1. cubic Sr2Ge (space group Fm-3m, #225): LDA lowest ω_opt(Γ) (< 0 if imaginary) 121.1 cm^-1
2. Mg4PtCu (space group I422): HSE06 atomic volume 18.4 Å³ per atom